formula	symmetry	system	theory	result
Pt4Ni5 intermetallic	I4/mmm, no. 139	(100) surface, 3.9 Å thick film	HSEsol	computed band gap 0.00 eV
CaPdBi	Pnma	(100) surface, 14.8 Å film	BEEF-vdW	work function 4.10 eV